Crystal, System, Theory, Energy relative to the unstrained cell [meV/atom], "Mean in-plane stress, positive in tension [GPa]"
ilmenite-type MnNiO3, -0.8% biaxial strain in the (11-20) plane, MACE-MPA-0+D3(BJ) (machine-learned potential), 1.345, -2.759